- matlockite-type BaFBr: DFT-LDA mean electron effective mass 0.48 electron masses
- hexagonal zinc selenide, +0.5% strain applied along the [0001] axis: Stillinger-Weber (force field) energy relative to the unstrained cell 0.140 meV/atom, uniaxial stress, positive in tension 0.396 GPa
- K4CdP2 in R-3m: GGA-PBEsol mean electron effective mass 0.26 electron masses
- hafnium tantalum palladium silicide HfTaPd$_{2}$Si$_{4}$ in Pm, ε$_{biax}$ = -1% in the (100) plane: TPSS density of states within about 0.2 eV of the Fermi level 0.331 states/eV per atom
- baddeleyite-type titanium dioxide in P2$_{1}$/c, ε$_{biax}$ = +1% in the (100) plane: GGA-PBE (remark: doubtful: it includes the strain energy of another functional's geometry) energy relative to the unstrained cell -5.549 meV/atom
- AlBN$_{2}$ in Pmma: rev-vdW-DF2 volume 12 Å³ per atom
- lithium niobite in P6$_{3}$/mmc, ε$_{biax}$ = +0.5% in the (0001) plane: GGA-PBE calculated smallest direct gap 1.600 eV
- indium copper oxide InCu$_{3}$O$_{2}$ in Pmma: r²SCAN formation energy -0.5 eV per atom
- zirconium molybdenum telluride ZrMoTe$_{4}$ in P2/m: rev-vdW-DF2 formation energy -0.4 eV per atom
- SnC7 in P-43m: GGA-PBE lowest optical phonon at the zone centre (negative if imaginary) 303.6 cm⁻¹
- WAsBr, ultrathin sheet, ε$_{biax}$ = +1% in plane: r²SCAN lowest optical phonon at the zone centre (negative if imaginary) 137.4 cm⁻¹
- BaAuTeF in P4/nmm: GGA-PBEsol (remark: doubtful) static dielectric constant 27